Calculations on A15 AuTa₃ (+0.5% biaxial strain parallel to (001)) with HSE yield a lowest Γ-point phonon frequency excluding acoustic modes (imaginary reported as negative) of 77.16 cm^-1.